PET-OMat-S+D3(BJ) (machine-learned potential) gives Cd6SeS5 (space group P-62m, hexagonal) a Hill-averaged shear modulus GH of 15.62 GPa, a Hill Young's modulus EH of 43.76 GPa, a C11 of 100.4 GPa, a C12 of 60.65 GPa, a C13 of 51.95 GPa and a C33 of 131.2 GPa.

GGA-PBEsol gives BiTlAg2I4Br2 (space group P1, triclinic) a Hill-averaged shear modulus GH of 4.13 GPa, a Hill Young's modulus EH of 11.37 GPa, a Voigt-Reuss-Hill Poisson ratio ν_VRH of 0.375, an aggregate compressional wave velocity VP of 1.879 km/s and a transverse wave speed cT in a polycrystalline solid of 0.840 km/s.

rVV10 gives SrIn2Cl2Br2 (space group C2/m, monoclinic) a Hill-averaged shear modulus GH of 4.38 GPa, a Hill Young's modulus EH of 12.26 GPa, a Voigt-Reuss-Hill Poisson ratio ν_VRH of 0.400, an aggregate compressional wave velocity VP of 2.598 km/s and a transverse wave speed cT in a polycrystalline solid of 1.059 km/s.

r²SCAN predicts that Ni3Ag2CuO6 (space group C2/m, monoclinic) (remark: doubtful) has a Hill-averaged shear modulus GH of 29.77 GPa, a Hill Young's modulus EH of 84.50 GPa, a largest normal-mode wavenumber at the simulation cell's Brillouin-zone center of 571.1 cm-1, a Voigt-Reuss-Hill Poisson ratio ν_VRH of 0.419, an aggregate compressional wave velocity VP of 5.377 km/s and a transverse wave speed cT in a polycrystalline solid of 2.003 km/s.

PET-MAD-S 1.6 (machine-learned potential) predicts that GaFrTe2 (space group P6_3/mmc, hexagonal) has a Hill-averaged shear modulus GH of 8.96 GPa, a Hill Young's modulus EH of 24.56 GPa, a C11 of 38.61 GPa, a C12 of 32.37 GPa, a C13 of 17.94 GPa and a C33 of 72.78 GPa.

MACE-MPA-0 (machine-learned potential) gives LuBa2O3Cl (space group P4/nmm, tetragonal) a Hill-averaged shear modulus GH of 31.17 GPa, a Hill Young's modulus EH of 79.81 GPa, a C11 of 115.0 GPa, a C12 of 59.83 GPa, a C13 of 35.14 GPa and a C33 of 76.32 GPa.

SevenNet-0 (machine-learned potential) gives VW2TaP4 (space group C2, monoclinic) a Hill-averaged shear modulus GH of 67.39 GPa, a Hill Young's modulus EH of 181.4 GPa, a Voigt-Reuss-Hill Poisson ratio ν_VRH of 0.346, an aggregate compressional wave velocity VP of 5.275 km/s, a transverse wave speed cT in a polycrystalline solid of 2.560 km/s and a Debye temperature derived from elastic moduli of 350.4 K.

r²SCAN predicts that SnHfO4 (space group Cmmm, orthorhombic) has a Hill-averaged shear modulus GH of 105.2 GPa, a Hill Young's modulus EH of 272.3 GPa, a Voigt-Reuss-Hill Poisson ratio ν_VRH of 0.294, an aggregate compressional wave velocity VP of 6.662 km/s and a transverse wave speed cT in a polycrystalline solid of 3.598 km/s.

PET-OMat-S (machine-learned potential) gives Ag2V3 (space group I4/mmm, tetragonal) a Hill-averaged shear modulus GH of 34.96 GPa, a Hill Young's modulus EH of 95.70 GPa, a C11 of 199.8 GPa, a C12 of 80.69 GPa, a C13 of 108.5 GPa and a C33 of 123.3 GPa.

PET-OMat-S (machine-learned potential) predicts that Ru3Nb2Sc (space group P4/mmm, tetragonal) has a Hill-averaged shear modulus GH of 77.08 GPa, a Hill Young's modulus EH of 203.5 GPa, a C11 of 300.9 GPa, a C12 of 136.8 GPa, a C13 of 130.9 GPa and a C33 of 297.7 GPa.

GGA-PBEsol predicts that TaMg2N3 (space group Cmc2_1, orthorhombic) has a Hill-averaged shear modulus GH of 47.97 GPa, a Hill Young's modulus EH of 127.4 GPa, a Voigt-Reuss-Hill Poisson ratio ν_VRH of 0.328, an aggregate compressional wave velocity VP of 5.715 km/s and a transverse wave speed cT in a polycrystalline solid of 2.893 km/s.

GGA-PBEsol predicts that TaMoO4 (space group P-42_1m, tetragonal) has a Hill-averaged shear modulus GH of 114.9 GPa, a Hill Young's modulus EH of 302.2 GPa, a C11 of 381.6 GPa, a C12 of 284.4 GPa, a C13 of 189.8 GPa and a C33 of 379.3 GPa.

PET-OMAD-S (machine-learned potential) gives otavite (CdCO3) (space group R-3c, rhombohedral) (pressure: 4.5 GPa) a Hill-averaged shear modulus GH of 38.27 GPa, a Hill Young's modulus EH of 103.9 GPa, a C11 of 221.5 GPa, a C12 of 122.4 GPa, a C13 of 96.64 GPa and a C33 of 113.1 GPa.

rigid-ion Morse (force field) predicts that ZnSiO3 (space group R3c, rhombohedral) has a Hill-averaged shear modulus GH of 74.83 GPa, a Hill Young's modulus EH of 198.4 GPa, a C11 of 406.2 GPa, a C12 of 166.6 GPa, a C13 of 73.11 GPa and a C33 of 308.8 GPa.

PET-OMat-S (machine-learned potential) predicts that GaMo4GeC2 (space group P-6m2, hexagonal) has a Hill-averaged shear modulus GH of 79.11 GPa, a Hill Young's modulus EH of 208.9 GPa, a C11 of 271.1 GPa, a C12 of 125.9 GPa, a C13 of 170.3 GPa and a C33 of 276.7 GPa.

PET-OMat-S (machine-learned potential) predicts that Ag2Na2Br3I (space group C2, monoclinic) has a Hill-averaged shear modulus GH of 3.27 GPa, a Hill Young's modulus EH of 9.23 GPa, a largest normal-mode wavenumber at the simulation cell's Brillouin-zone center of 167.1 cm-1, a formation energy referenced to the I-42m phases of Ag4Br3I and Na4Br3I of -3.392 meV/atom, a Voigt-Reuss-Hill Poisson ratio ν_VRH of 0.413 and an aggregate compressional wave velocity VP of 2.441 km/s.

PET-MAD-S 1.6 (machine-learned potential) gives CuAuBa2 (space group Amm2, orthorhombic) a Hill-averaged shear modulus GH of 13.78 GPa, a Hill Young's modulus EH of 35.73 GPa, a Voigt-Reuss-Hill Poisson ratio ν_VRH of 0.297, an aggregate compressional wave velocity VP of 2.634 km/s, a transverse wave speed cT in a polycrystalline solid of 1.416 km/s and a Debye temperature derived from elastic moduli of 147.7 K.

MACE-MPA-0 (machine-learned potential) gives CuAuRhY (space group Pmmm, orthorhombic) a Hill-averaged shear modulus GH of 48.98 GPa, a Hill Young's modulus EH of 130.3 GPa, a Voigt-Reuss-Hill Poisson ratio ν_VRH of 0.330, an aggregate compressional wave velocity VP of 4.223 km/s, a transverse wave speed cT in a polycrystalline solid of 2.129 km/s and a Debye temperature derived from elastic moduli of 274.4 K.

GGA-PBEsol gives Tl2In2Br5Cl (space group P1) a Hill-averaged shear modulus GH of 4.34 GPa, a Hill Young's modulus EH of 12.02 GPa, a largest normal-mode wavenumber at the simulation cell's Brillouin-zone center of 199.4 cm-1, a formation energy referenced to the R3 phases of TlInCl3 and TlInBr3 of -0.132 meV/atom, a Voigt-Reuss-Hill Poisson ratio ν_VRH of 0.384 and an aggregate compressional wave velocity VP of 2.112 km/s.

PET-MAD-S 1.6 (machine-learned potential) predicts that In2CuAuO4 (space group P-6m2, hexagonal) has a Hill-averaged shear modulus GH of 33.19 GPa, a Hill Young's modulus EH of 91.92 GPa, a C11 of 175.1 GPa, a C12 of 78.14 GPa, a C13 of 108.8 GPa and a C33 of 326.3 GPa.

PET-OMAD-S (machine-learned potential) gives Be2SrPAs (space group I4mm, tetragonal) a Hill-averaged shear modulus GH of 32.48 GPa, a Hill Young's modulus EH of 84.82 GPa, a C11 of 151.7 GPa, a C12 of 34.40 GPa, a C13 of 42.02 GPa and a C33 of 117.8 GPa.

PET-OMat-S (machine-learned potential) gives Hg5SSe4 (space group R3m, rhombohedral) a Hill-averaged shear modulus GH of 15.07 GPa, a Hill Young's modulus EH of 40.39 GPa, a C11 of 68.34 GPa, a C12 of 31.85 GPa, a C13 of 27.19 GPa and a C33 of 70.71 GPa.

MACE-MPA-0 (machine-learned potential) predicts that Fe3Ru3Zr2HfSi3 (space group Imm2, orthorhombic) has a Hill-averaged shear modulus GH of 85.35 GPa, a Hill Young's modulus EH of 224.1 GPa, a largest normal-mode wavenumber at the simulation cell's Brillouin-zone center of 299.4 cm-1, a formation energy referenced to the F-43m phases of ZrRuFeSi and HfRuFeSi of -0.905 meV/atom, a Voigt-Reuss-Hill Poisson ratio ν_VRH of 0.313 and an aggregate compressional wave velocity VP of 5.906 km/s.

PET-OMat-S (machine-learned potential) predicts that MoRuIrO6 (space group P3m1) has a Hill-averaged shear modulus GH of 118.7 GPa, a Hill Young's modulus EH of 310.3 GPa, a C11 of 407.4 GPa, a C12 of 189.5 GPa, a C13 of 193.6 GPa and a C33 of 445.7 GPa.

MACE-MPA-0 (machine-learned potential) predicts that In4AuNiCa2 (space group Amm2, orthorhombic) has a Hill-averaged shear modulus GH of 23.55 GPa, a Hill Young's modulus EH of 60.94 GPa, a largest normal-mode wavenumber at the simulation cell's Brillouin-zone center of 160.9 cm-1, a formation energy referenced to the Cmcm phases of CaNiIn2 and CaAuIn2 of 5.565 meV/atom, a Voigt-Reuss-Hill Poisson ratio ν_VRH of 0.294 and an aggregate compressional wave velocity VP of 3.371 km/s.

N12 predicts that Be2Hg2Se3Te (space group R3m) has a Hill-averaged shear modulus GH of 17.09 GPa, a Hill Young's modulus EH of 46.08 GPa, a C11 of 66.61 GPa, a C12 of 34.25 GPa, a C13 of 37.46 GPa and a C33 of 120.0 GPa.

SevenNet-l3i5 (machine-learned potential) predicts that Al3Cu2NiTiY2 (space group Amm2, orthorhombic) has a Hill-averaged shear modulus GH of 32.70 GPa, a Hill Young's modulus EH of 87.75 GPa, a Voigt-Reuss-Hill Poisson ratio ν_VRH of 0.342, an aggregate compressional wave velocity VP of 5.105 km/s, a transverse wave speed cT in a polycrystalline solid of 2.504 km/s and a Debye temperature derived from elastic moduli of 323.0 K.

PET-OMat-S (machine-learned potential) gives Zr5VC6 (space group P-3m1) a Hill-averaged shear modulus GH of 160.2 GPa, a Hill Young's modulus EH of 387.2 GPa, a C11 of 431.6 GPa, a C12 of 117.8 GPa, a C13 of 119.0 GPa and a C33 of 417.2 GPa.

PET-OMat-S (machine-learned potential) predicts that Mg4Sr2Ba2SiGe3 (space group I4mm, tetragonal) has a Hill-averaged shear modulus GH of 26.02 GPa, a Hill Young's modulus EH of 62.59 GPa, a largest normal-mode wavenumber at the simulation cell's Brillouin-zone center of 268.7 cm-1, a formation energy referenced to the P4mm phases of BaSrMg2Si2 and BaSrMg2Ge2 of 0.312 meV/atom, a Voigt-Reuss-Hill Poisson ratio ν_VRH of 0.203 and an aggregate compressional wave velocity VP of 4.216 km/s.

GGA-PBEsol predicts that AlGa2In2As5 (space group R3m, rhombohedral) has a Hill-averaged shear modulus GH of 33.32 GPa, a Hill Young's modulus EH of 84.90 GPa, a C11 of 111.7 GPa, a C12 of 40.47 GPa, a C13 of 33.90 GPa and a C33 of 123.9 GPa.

PET-OMAD-S (machine-learned potential) gives Cs2Li4BrCl5 (space group I-42m) a Hill-averaged shear modulus GH of 9.95 GPa, a Hill Young's modulus EH of 25.90 GPa, a largest normal-mode wavenumber at the simulation cell's Brillouin-zone center of 394.0 cm-1, a formation energy referenced to the P-4m2 phases of CsLi2Br3 and CsLi2Cl3 of 7.417 meV/atom, a Voigt-Reuss-Hill Poisson ratio ν_VRH of 0.302 and an aggregate compressional wave velocity VP of 3.407 km/s.

MACE-MPA-0 (machine-learned potential) predicts that ZnAuLaCa (space group F-43m, cubic) has a Hill-averaged shear modulus GH of 21.42 GPa, a Hill Young's modulus EH of 55.89 GPa, a C11 of 75.78 GPa, a C12 of 33.65 GPa, a C44 of 21.66 GPa and a Voigt-Reuss-Hill Poisson ratio ν_VRH of 0.305.